barium scandium gold selenide (BaScAuSe3) [P21/m], neutral Ba vacancy, 24 atoms/cell by PBE0 → calculated widest gap near the Fermi level 0.526 eV, calculated gap between filled and empty levels 0.526 eV